DFT results

With HSE06 hybrid DFT, we obtain for NiAs-type vanadium monosulfide a mean density of states in a window of roughly ±0.4 eV centred on E_F of 0.540 states/eV per atom.
Calculations on Ba2Ni2Si3Ge (Pm) with HSE06 hybrid DFT yield a mean density of states in a window of roughly ±0.4 eV centred on E_F of 0.412 states/eV per atom and an enthalpy of mixing ΔH_mix from the Cmcm end members BaNiGe2 and BaNiSi2 of -12.45 meV per atom.
With r²SCAN+SOC, we obtain for a substitutional hafnium impurity at the niobium site (Hf_Nb) (site 1 of 2) in Nb3CN2 (R32) (1 out of 24) a mean density of states in a window of roughly ±0.4 eV centred on E_F of 0.353 states/eV per atom.
Calculations on a neutral platinum-on-germanium antisite defect (Pt_Ge) in ScPtGe (Pnma) (24-atom host supercell) with DFT (PBEsol) yield a mean density of states in a window of roughly ±0.4 eV centred on E_F of 0.489 states/eV per atom.
Calculations on In substituting for Sn (6-fold site) in LaRuSn3 (I4mm) (1 in 15) with HSE06 hybrid DFT yield a mean density of states in a window of roughly ±0.4 eV centred on E_F of 0.344 states/eV per atom.
Calculations on a neutral Se vacancy (site 2 of 5) in TiPt2SSe5 (P3m1) (36-atom cell) with r²SCAN+D3(BJ) yield a mean density of states in a window of roughly ±0.4 eV centred on E_F of 0.252 states/eV per atom.
Calculations on a neutral nitrogen-site vacancy (V_N) in Ti4BN2 (Cmcm) (42-atom host supercell) with r2SCAN meta-GGA yield a mean density of states in a window of roughly ±0.4 eV centred on E_F of 0.470 states/eV per atom.
Calculations on TaNbRu3 (Cmcm) with r²SCAN-L yield a mean density of states in a window of roughly ±0.4 eV centred on E_F of 0.696 states/eV per atom.
With rSCAN, we obtain for FeCoN2 (P-4m2) a mean density of states in a window of roughly ±0.4 eV centred on E_F of 0.601 states/eV per atom.
Calculations on LaPt3Au (Imm2) with DFT (PBEsol) yield a mean density of states in a window of roughly ±0.4 eV centred on E_F of 0.838 states/eV per atom, a Hill-averaged shear modulus G_H of 20.96 GPa, a Hill-averaged Young's modulus of 60.17 GPa, a maximum zone-centre phonon frequency ω_max of the modelled cell of 198.3 cm⁻¹, a Poisson's ratio from the Hill-averaged bulk and shear moduli of 0.435 and a speed of sound (longitudinal, polycrystalline) of 3.382 km s⁻¹.
Calculations on a substitutional phosphorus impurity at the arsenic site (P_As) (4-fold site) in LaCoNiAs2 (Cmme) (1 out of 12) with HSE06 hybrid DFT yield a mean density of states in a window of roughly ±0.4 eV centred on E_F of 0.342 states/eV per atom.
Calculations on a substitutional sulfur impurity at the selenium site (S_Se) in titanium monoselenide (P-6m2) (1 out of 18) with r²SCAN+D3(BJ)-ATM yield a mean density of states in a window of roughly ±0.4 eV centred on E_F of 0.308 states/eV per atom.